First-principles data

r²SCAN gives LaFe2GeP in I4mm a formation energy from the elements of -0.66 eV per atom.

r2SCAN+rVV10 predicts that cubic Na3AsSe3 in P213 has a B/G of 1.84, a longitudinal speed of sound of 3.29 km s⁻¹, a transverse elastic wave velocity vt of 1.85 km s⁻¹, a mean sound speed of 2.06 km s⁻¹, a Debye characteristic temperature of 211 K and a glass limit of κ_lat of 0.46 W/mK.

r²SCAN predicts that Sc5ZrAg4 in P4/mmm has a nearest-neighbour Sc–Ag distance of 2.94 angstrom and a nearest-neighbour Sc–Zr distance of 3.20 angstrom.

r2SCAN shifted to the HSE06 gap predicts that tetragonal ordered CuBr0.5Cl0.5 in I-42d has a zero-frequency electronic refractive index of 2.06, a high-frequency dielectric constant ε∞ of 4.26, an index of refraction at 589 nm of 2.18, an optical anisotropy Δn in the long-wavelength limit of 0.002, a birefringence (λ = 589 nm) of 0.001 and a direct absorption onset at α = 1 μm⁻¹ of 2.32 eV.

r²SCAN gives TaNbPd4 in Pmmm an interband ε2 at 0.5 eV of 32, an interband ε2 at 0.75 eV of 25, an interband ε2 at 1 eV of 23, an interband ε2 at 1.25 eV of 27, an interband ε2 at 1.5 eV of 23 and an interband ε2 at 2 eV of 21.

r²SCAN predicts that cubic Cu3Mn in Pm-3m has a mean atoms-in-molecules (AIM) basin volume for Mn of 11.2 Å3 and a mean atoms-in-molecules (AIM) basin volume for Cu of 12.8 Å3.

r²SCAN predicts that trigonal Co2PaCeP2 in P-3m1 has a nearest-neighbour Co–P distance of 2.26 angstrom, a nearest-neighbour Pa–Co distance of 2.81 angstrom and a nearest-neighbour Ce–P distance of 2.94 angstrom.

r2SCAN+U gives monoclinic UInSr2O6 in P21/c a formation energy from the elements of -3.10 eV per atom.

r²SCAN gives orthorhombic V4Gd3LaO16 in C222 a net spin moment of 0.29 Bohr magnetons per atom.

r2SCAN+rVV10 predicts that trigonal CdYRbCl6 in P-31c has a formation energy from the elements of -2.20 eV per atom.

r2SCAN+U gives monoclinic MnOF2 in P21/c a shear modulus of 19.7 GPa, a Young's modulus E of 49.9 GPa, a Poisson ratio of 0.27, a crystal density of 3.44 g/cm3, a bulk modulus of 33.0 GPa and a universal elastic anisotropy index of 2.1.

r²SCAN gives monoclinic ordered AuGa0.5Al0.5 in P21/c a size of the Al NMR quadrupolar coupling CQ of 6.66 MHz and a highest Al NQR frequency of 1.96 MHz.

r2SCAN+rVV10 predicts that orthorhombic Cs2Se5 in P212121 has an energy separation ΔE to the next valence band of 0.00 eV.

r²SCAN predicts that LaNi2Ge2 in I4/mmm has a mean atoms-in-molecules (AIM) basin volume for La of 20.9 Å3, a mean atoms-in-molecules (AIM) basin volume for Ni of 14.2 Å3 and a mean atoms-in-molecules (AIM) basin volume for Ge of 18.7 Å3.

r²SCAN gives orthorhombic Ti3C in Immm a stiffness coefficient c44 of 93.0 GPa, a stiffness coefficient c55 of 0.2 GPa and a stiffness coefficient c66 of 91.0 GPa.

HSE06 predicts that orthorhombic Ti3SrBa2O9 in Cmm2 has a calculated band-gap energy of 3.32 eV.

r2SCAN+rVV10 predicts that Ag(O2)2F in C2/m has a per-atom electron population of the occupied Ag(4d) states of 9.7, a mean energy of the filled silver 4d states measured from the valence band edge of -2.00 eV, a per-atom electron population of the occupied O(2p) states of 3.8, a mean energy of the filled oxygen 2p states measured from the valence band edge of -6.07 eV, a per-atom electron population of the occupied F(2p) states of 5.7 and a mean energy of the filled fluorine 2p states measured from the valence band edge of -3.47 eV.

r²SCAN gives Hf3Pd12Ag in P4/mmm a calculated band-gap energy of 0.00 eV.

r2SCAN+rVV10 predicts that monoclinic CeSe2Cl2 in C2/m has an average Bader charge of Ce of 1.99 e, an average Bader charge of Se of -0.35 e and an average Bader charge of Cl of -0.64 e.

r2SCAN+rVV10 predicts that trigonal Sn2Se3 in P-3m1 has an interband ε2 at 0.5 eV of 41, an interband ε2 at 0.75 eV of 24, an interband ε2 at 1 eV of 9.1, an interband ε2 at 1.25 eV of 6.0, an interband ε2 at 1.5 eV of 3.9 and an interband ε2 at 2 eV of 3.9.

r²SCAN predicts that CsCl-type ZnPd has a DOS(EF) of 0.39 per eV per atom.

r²SCAN gives orthorhombic PtScB4 in Pbam a formation energy from the elements of -0.48 eV per atom.

r²SCAN predicts that tetragonal AlZn2MgLa in I-4m2 has a size of the Mg NMR quadrupolar coupling CQ of 4.10 MHz, a highest Mg NQR frequency of 1.23 MHz, a zinc electric field gradient (Vzz) of -1.42 ×10²¹ V/m², a Zn quadrupolar asymmetry parameter ηQ of 0.17, a size of the Zn NMR quadrupolar coupling CQ of 4.20 MHz and a highest Zn NQR frequency of 1.25 MHz.

r²SCAN gives tetragonal ZnCuBaGe2 in I-4m2 an interband ε2 at 3 eV of 14 and an interband ε2 at 5 eV of 7.9.